[TASK] an As vacancy near the interface of HfO2 on GaAs(110), 0.9 Å into the GaAs from interface 1, the upper (110) face of GaAs against HfO2, at a site bonded to 3 Ga + 1 Hf (remark: one site in one model; a metastable level in HSE06; the defect moves or rebonds away from this site; includes a wider rearrangement of the stack; not converged with the cell's size; the same calculation in HSE06 missed its lab check): ε(-2/-3) − E_VBM, GaAs = 0.81 eV
[r²SCAN] interstitial O close to the interface of Al2O3 on the Ga-terminated (001) surface of GaAs, 6.2 Å into the amorphous Al2O3 from interface 1, the upper cation-terminated (001) face of GaAs against Al2O3, bonded to 1 Al + 1 O at charge 0, bonded to 3 Al at charge -2 (remark: one site in one model; one charge is only metastable; the defect moves or rebonds away from this site; not converged with the cell's size; its depth differs with its charge; the same calculation in HSE06 missed its lab check): ε(0/-2) − E_VBM, GaAs = -0.66 eV
[HSE06] As-vacancy defect near the interface of pseudomorphically strained In0.5Ga0.5P on GaAs(001), 7.7 Å inside the GaAs layer from interface no. 1, 4-fold Ga coordination (remark: one site in one model; one charge is only metastable; this method missed its lab check): ε(+3/+1) − E_VBM, GaAs = -0.07 eV, (+3/+1) charge transition level below the CBM of GaAs = 1.32 eV, ε(+3/+1) − E_VBM, In0.5Ga0.5P = 0.28 eV, (+3/+1) charge transition level below the CBM of In0.5Ga0.5P = 1.47 eV, ε(+2/+1) − E_VBM, GaAs = -0.23 eV, (+2/+1) charge transition level below the CBM of GaAs = 1.48 eV